Compound	Space group	Theory	Result
TaFeP	Pnma	DFT (r2SCAN)	real part of the relative permittivity at 633 nm 8.2; optical dielectric constant (imaginary part, 633 nm) 30
La3Pd4Cu4	Immm	DFT (r2SCAN)	free-carrier plasma energy without interband screening 3.33 eV; lowest bare plasma energy over all polarisations 2.66 eV; position of the lowest plasmon resonance 9.66 eV; −Re(ε)/Im(ε) at a wavelength of 633 nm 0.03; solar-weighted absorptance of an optically thick sample 44 %; visible light transmission (VLT) through a 10 nm film 29 %